Simulation summary

formula; symmetry; case; functional; remark; result
SiAl2; I4/mmm; -; PBEsol; doubtful; mean Fermi velocity 12.49 10⁵ m/s
ordered GaSe₀.₂₅S₀.₇₅; P3m1; +1% (0001) biaxial strain; PBE+D3(BJ); -; "lattice constant a 3.669 Å; lattice constant c 15.46 Å; density 4.182 g/cm³; mean distance to the nearest neighbour 2.385 Å; shortest distance from S to its first shell of neighbours 2.364 Å; longest distance from S to its first shell of neighbours 2.366 Å"
NbTaTi₂Se₈; C2/m; -; LDA; -; mean distance from the Ti site to its 6 nearest neighbours 2.504 Å
ordered PbSe₀.₈Te₀.₂; C2/m; -; PBEsol; -; volume 29.2 Å³ per atom
Li8HfO6; R-3; +2.4% biaxial strain in the (0001) plane; r2SCAN; -; theoretical band gap 6.01 eV
ordered Ga₀.₅Al₁.₅Se₃; Cm; -; r2SCAN; -; formation energy -0.86 eV per atom
SiGe; P63mc; -4.5% biaxial strain in the (11-20) plane; SCAN; -; volume 20.0 Å³ per atom
Al₆TaTi; C2/m; -; PBE; -; formation energy -0.37 eV per atom
HfPtS4; P2/m; +1.6% biaxial strain in the (001) plane; PBE+D3(BJ); doubtful: the k-points may have missed a band edge, or a crossing of bands; electron effective mass 0.46 electron masses
ZnNaHCl₂; Pmmm; under 15 GPa; PBEsol; -; volume 13.6 Å³ per atom
κ-AlFe₃C; Pm3̄m; -; r2SCAN; -; magnetic moment 0.97 μB per atom
ScInSn; F-43m; -; PBE; -; lowest optical phonon at the zone centre (negative if imaginary) 98.07 cm⁻¹
Co₃PtSi₄; R3; -; AM05; -; density of states within about 0.2 eV of the Fermi level 0.441 states/eV per atom
ilmenite-type BiNaO₃; -; under 4.5 GPa; PBE; doubtful; theoretical smallest direct gap 1.386 eV
TiBa₃O₅; I4/mcm; -; LDA; -; formation energy -3.24 eV per atom
WMoSi2C4; P3m1; P3m1 order with 30% unlike pairs; PBEsol; -; formation energy 0.26 eV per atom